Simulation summary

Task: estimate the mBEEF result for NbSi₆TaW in #42 (remark: doubtful: it includes the strain energy of another functional's geometry).
Answer: formation energy -0.3 eV atom⁻¹

Task: estimate the PET-OMAD-S (machine-learned potential) result for Sn₂Ta in #70.
Answer: formation energy -0.1 eV atom⁻¹

Task: estimate the optB88-vdW result for InMnI3 in C2/m (remark: not the ground state; doubtful: it includes the strain energy of another functional's geometry).
Answer: formation energy -0.8 eV atom⁻¹

Q: What does BEEF-vdW give for BaNbO₈P₂ in #164 (remark: doubtful: it includes the strain energy of another functional's geometry)?
A: The formation energy is -2.6 eV atom⁻¹.

Q: What does DFT-r2SCAN give for RuV₂ in #164?
A: The formation energy is -0.3 eV atom⁻¹.

Task: estimate the DFT-r2SCAN result for ordered Cs₀.₅Rb₁.₅NaAs in #156.
Answer: formation energy -0.5 eV atom⁻¹

Q: What does MACE-MPA-0 (machine-learned potential) give for CaGaZn₃ in #107?
A: The formation energy is -0.3 eV atom⁻¹.

Task: estimate the SevenNet-l3i5 (machine-learned potential) result for Sc4CS3 in I4/mmm.
Answer: formation energy -1.6 eV atom⁻¹

Q: What does DFT-r2SCAN give for AuCsPRb in #40?
A: The formation energy is -0.6 eV atom⁻¹.

Task: estimate the optB88-vdW result for As₂Nb₅Si in #140 (remark: doubtful: it includes the strain energy of another functional's geometry).
Answer: formation energy -0.5 eV atom⁻¹

Q: What does optB88-vdW give for AuRh₂Y₄ in #166 (remark: doubtful: it includes the strain energy of another functional's geometry)?
A: The formation energy is -0.8 eV atom⁻¹.

Q: What does DFT-PBEsol give for Ge₂SeSnTe₂ in #8?
A: The formation energy is -0.2 eV atom⁻¹.

Task: estimate the rMS-RPBEl result for TaRhCu3Ni in R3m.
Answer: formation energy -0.2 eV atom⁻¹

Q: What does DFT-r2SCAN give for Mo2Si3C5 in Imm2?
A: The formation energy is 0.3 eV atom⁻¹.

Q: What does DFT-PBEsol give for ordered Mg₀.₂₅Cd₀.₇₅Se in #215?
A: The formation energy is -0.7 eV atom⁻¹.

Q: What does rev-vdW-DF2 give for Bi₃GaS₃Se₂Te in #6?
A: The formation energy is -0.4 eV atom⁻¹.

Q: What does DFT-HSE06 give for Al₂GaNi₄Y in #166 (remark: doubtful: it includes the strain energy of another functional's geometry)?
A: The formation energy is -0.6 eV atom⁻¹.

Q: What does DFT-HSE06 give for Co₂Ge₂Pd in #127 (remark: doubtful: it includes the strain energy of another functional's geometry)?
A: The formation energy is 0.0 eV atom⁻¹.

Task: estimate the DFT-HSE06 result for Mg4ZnGa in P4/mmm (remark: doubtful: it includes the strain energy of another functional's geometry).
Answer: formation energy 0.0 eV atom⁻¹

Task: estimate the r²SCAN+D4 result for a two-dimensional crystal of Cl₄LiTl in #12 (1-layer-thick film).
Answer: formation energy -1.3 eV atom⁻¹

Q: What does DFT-PBEsol give for Ca₄Rh₂Zn₃ in #12?
A: The formation energy is -0.4 eV atom⁻¹.

Task: estimate the rev-vdW-DF2 result for a two-dimensional crystal of S₄SnW in #12 (1-layer-thick film).
Answer: formation energy -0.4 eV atom⁻¹

Task: estimate the DFT-r2SCAN result for D019 Ir₃W.
Answer: formation energy -0.4 eV atom⁻¹

Q: What does BEEF-vdW give for Au₂Zn₄Zr₃ in #12 (remark: doubtful: it includes the strain energy of another functional's geometry)?
A: The formation energy is -0.4 eV atom⁻¹.